DFT results

Q: What does PET-OMat-S (machine-learned potential) give for Ti6ZnGa in Pm-3 (remark: without LO-TO splitting)?
A: The highest Γ-point phonon frequency is 320 cm^-1.

Task: estimate the rVV10 result for C$_{34}$H$_{42}$N$_{6}$NiS$_{4}$ in P-1 (at 3 GPa) (remark: doubtful: the cell isn't fully relaxed; without LO-TO splitting).
Answer: highest Γ-point phonon frequency 3168 cm^-1

Q: What does MACE-MPA-0 (machine-learned potential) give for Ni1 V8 in I4/mmm (remark: without LO-TO splitting)?
A: The highest Γ-point phonon frequency is 245 cm^-1.

Task: estimate the PBEsol result for Zr4Ta4SiGe3 in Pm (remark: without LO-TO splitting).
Answer: highest Γ-point phonon frequency 382 cm^-1

Task: estimate the MACE-MPA-0 (machine-learned potential) result for Au5 Ge1 in R32 (remark: without LO-TO splitting).
Answer: highest Γ-point phonon frequency 124 cm^-1

Task: estimate the SevenNet-l3i5 (machine-learned potential) result for Ge5 Si1 Ti6 in C2 (remark: without LO-TO splitting).
Answer: highest Γ-point phonon frequency 384 cm^-1

Task: estimate the PBEsol result for Al5 Ga1 Ir6 in Cmmm (remark: without LO-TO splitting).
Answer: highest Γ-point phonon frequency 419 cm^-1

Q: What does PBEsol give for Al1 Pd5 in Pmmn (remark: without LO-TO splitting)?
A: The highest Γ-point phonon frequency is 243 cm^-1.

Task: estimate the SevenNet-l3i5 (machine-learned potential) result for Mn8 Nb1 Ni3 in P3m1 (remark: without LO-TO splitting).
Answer: highest Γ-point phonon frequency 448 cm^-1

Task: estimate the HSE12 result for Bi1 Zr1 in P2$_{1}$3 (remark: without LO-TO splitting).
Answer: highest Γ-point phonon frequency 190 cm^-1

Task: estimate the PBEsol result for Mg1 Te2 Ti1 in P6$_{3}$/mmc (remark: without LO-TO splitting).
Answer: highest Γ-point phonon frequency 269 cm^-1

Task: estimate the r2SCAN result for Pb3Sn2ZnS6 in C2/m (remark: without LO-TO splitting).
Answer: highest Γ-point phonon frequency 335 cm^-1

Q: What does SevenNet-0 (machine-learned potential) give for Co1 Cu7 in P-6m2 (remark: without LO-TO splitting)?
A: The highest Γ-point phonon frequency is 246 cm^-1.

Task: estimate the MACE-MPA-0 (machine-learned potential) result for Hg5 Pt1 in P-62m (remark: doubtful: it relaxed to a cell whose proportions differ from the given one's by over 8%; without LO-TO splitting).
Answer: highest Γ-point phonon frequency 111 cm^-1

Task: estimate the vdW-DF-C09 result for Ge1 Li1 Rh1 Zr1 in F-43m (remark: without LO-TO splitting).
Answer: highest Γ-point phonon frequency 424 cm^-1

Q: What does r2SCAN give for ordered Cd$_{0.5}$Hg$_{0.5}$S$_{0.5}$Se$_{0.5}$ in P3m1 (-2.4% biaxial strain in the (0001) plane, other dimensions held) (remark: without LO-TO splitting)?
A: The highest Γ-point phonon frequency is 268 cm^-1.